| compound | case | theory | remark | result |
|---|---|---|---|---|
| aqueous reaction of two HF cleaving the Si-C bond of the SiC-or-SiCO cluster model Si(OH)2F-CH2SiH3 | explicit solvation by 3 extra waters, 1 molar etchant in preassociated form, associative channel | ωB97M-V/SMD//B3LYP-D4 | this method missed its lab check; B3LYP-D4 and ωB97M-V disagree, so the saddle may be misplaced | contribution of the gas-phase electronic energy to Δ‡G at T = 25 °C 66.0 kJ mol⁻¹; continuum solvation contribution to the Gibbs energy of activation at 25 °C 5.7 kJ mol⁻¹; ΔZPVE term in ΔG‡ (25 °C) 7.6 kJ mol⁻¹; thermal enthalpy correction to ΔG‡ (excluding ZPE) at 25 °C -1.5 kJ mol⁻¹; -TΔS term in the Gibbs free energy barrier at 25 °C 59.7 kJ mol⁻¹ |
| clean GaAs(110) surface | etch step NF3(g) → F (on 1 Ga) + NF2 (on 1 As) (NF3 breaking its N-F bond), periodic slab with a lateral area of 1.35 nm² | r²SCAN+rVV10 | charges from the smooth valence density | transition-state Bader charge summed over all atoms of the incoming gas -0.13 e; sum of the Bader charges of the atoms from the gas phase (products adsorbed) -1.21 e |